Calculated properties

Within rev-vdW-DF2, Ru(Me-amd) adsorbed on Ru(0001) (Me-amd: N,N'-dimethylacetamidinate) is found to have a minimum Ru(ads)-Ru(surf) bond distance of 2.33 angstrom, a d_min(N–Ru), adsorbate N to surface Ru of 2.12 angstrom, a ruthenium–nitrogen bond length in the adsorbate of 2.10 angstrom, a maximum C-N bond length within the adsorbate of 1.48 angstrom and a length of the C–C bond in the adsorbed state of 1.51 angstrom.